{"formula": "MnScInS3", "sg": "Cmcm", "xc": "r2SCAN", "electron effective mass [m0]": 1.30}
{"formula": "trigonal OsKTeO6", "sg": "P312", "xc": "r2SCAN", "electron effective mass [m0]": 1.80}
{"formula": "ErAgTe2", "sg": "P-421m", "xc": "r2SCAN+rVV10", "electron effective mass [m0]": 0.49}
{"formula": "rhombohedral PbLi2P2O7", "sg": "R32", "xc": "r2SCAN", "electron effective mass [m0]": 1.60}
{"formula": "orthorhombic Cs2Se3", "sg": "Cmc21", "xc": "r2SCAN+rVV10", "electron effective mass [m0]": 0.52}
{"formula": "tetragonal U2NaCsO7", "sg": "P4/mmm", "xc": "r2SCAN", "electron effective mass [m0]": 24.00}
{"formula": "monoclinic Ca3Sr2Sb4", "sg": "P21/c", "xc": "r2SCAN+rVV10", "electron effective mass [m0]": 0.75}
{"formula": "C8H14CoO12", "sg": "P-1", "xc": "r2SCAN+U+rVV10", "electron effective mass [m0]": 3.80}
{"formula": "cubic MoNaFr2Cl6", "sg": "Fm-3m", "xc": "r2SCAN+U+rVV10", "electron effective mass [m0]": 1.10}
{"formula": "breathing pyrochlore Cr4GaCuS8", "xc": "r2SCAN", "electron effective mass [m0]": 0.49}
{"formula": "triclinic C16H12CdN10S2", "sg": "P-1", "xc": "r2SCAN+rVV10", "electron effective mass [m0]": 5.60}
{"formula": "LiZnAlF6", "sg": "P-31c", "xc": "r2SCAN", "electron effective mass [m0]": 0.63}
{"formula": "triclinic C3H9Cl2N5", "sg": "P-1", "xc": "r2SCAN+rVV10", "electron effective mass [m0]": 2.90}
{"formula": "monoclinic CeLa2Li3S6", "sg": "C2/m", "xc": "r2SCAN", "electron effective mass [m0]": 0.70}
{"formula": "monoclinic DySrF5", "sg": "C2/c", "xc": "r2SCAN", "electron effective mass [m0]": 0.83}
{"formula": "C14H10BrNS", "sg": "P-1", "xc": "r2SCAN+rVV10", "electron effective mass [m0]": 3.20}
{"formula": "rhombohedral CaRb4Br6", "sg": "R-3c", "xc": "r2SCAN+rVV10", "electron effective mass [m0]": 0.38}
{"formula": "triclinic C3H10N10O2", "sg": "P-1", "xc": "r2SCAN+rVV10", "electron effective mass [m0]": 22.00}
{"formula": "triclinic MoSn2F8", "sg": "P-1", "xc": "r2SCAN+U+rVV10", "electron effective mass [m0]": 7.60}
{"formula": "rhombohedral In2MnCaCl6", "sg": "R-3", "xc": "r2SCAN+U+rVV10", "electron effective mass [m0]": 0.73}
{"formula": "rhombohedral SnFe2MgO6", "sg": "R3", "xc": "r2SCAN+U", "electron effective mass [m0]": 6.50}
{"formula": "trigonal AlGeP", "sg": "P3m1", "xc": "r2SCAN", "electron effective mass [m0]": 0.38}
{"formula": "trigonal Bi4La2O9", "sg": "P-3c1", "xc": "r2SCAN", "electron effective mass [m0]": 0.96}
{"formula": "Na2CuNiF7", "sg": "Imma", "xc": "r2SCAN+U", "electron effective mass [m0]": 2.40}